First-principles data

CsInI2 (R-3m)
functional: LDA
B0: 17 GPa

IrPdGe (P-62m)
functional: PBEsol
B0: 219 GPa

Ca2AlBiO6 (R3)
functional: PBEsol
B0: 129 GPa

RuCo2Ga (Fm-3m)
functional: HSE06
B0: 153 GPa

Ba2AlBiO6 (Fm-3m)
functional: PBEsol
B0: 141 GPa

YCuBC (P4/nmm)
functional: PET-OMat-S (machine-learned potential)
B0: 138 GPa

B4NP2As (R3m)
functional: PET-OMat-S (machine-learned potential)
B0: 160 GPa

NbInPb (Cmcm)
functional: PBEsol
B0: 102 GPa

PtNi2Si2 (P4/mbm)
functional: PBEsol
B0: 216 GPa

Ta2Ti2CN3 (Pm)
functional: MACE-MPA-0 (machine-learned potential)
B0: 292 GPa

Co4AlInGaGe (Pmm2)
functional: PBEsol
B0: 174 GPa

V4CrFe (P4/mmm)
functional: PBEsol
B0: 233 GPa

Ca2PtAu3 (R-3m)
functional: PBEsol
B0: 111 GPa

MgZr3 (Cmcm)
functional: PET-MAD-S 1.6 (machine-learned potential)
B0: 69 GPa

Mn4S3Se (Cm)
functional: PET-OMat-S (machine-learned potential)
remark: not the ground state
B0: 52 GPa

Ti3Mo5 (P-4m2)
functional: PET-OMAD-S (machine-learned potential)
B0: 193 GPa

Y2Ir2Ag (Immm)
functional: PET-OMat-S (machine-learned potential)
B0: 112 GPa

Al2Ti4O11 (P-1)
functional: SevenNet-l3i5+D3(BJ) (machine-learned potential)
B0: 22 GPa

MgIn2SiO6 (R-3)
functional: PBEsol
B0: 153 GPa

CuGa2Te4 (P-42m)
functional: PET-OMat-S (machine-learned potential)
B0: 31 GPa

YV2Ge2 (I4/mmm)
functional: SevenNet-0 (machine-learned potential)
B0: 109 GPa

LuTiAl6 (P4/mmm)
functional: MACE-MPA-0 (machine-learned potential)
B0: 96 GPa

AuGeSiP3 (Cm)
functional: PET-OMAD-S (machine-learned potential)
B0: 93 GPa

Al2TeSSe (Cc)
functional: SevenNet-l3i5 (machine-learned potential)
B0: 21 GPa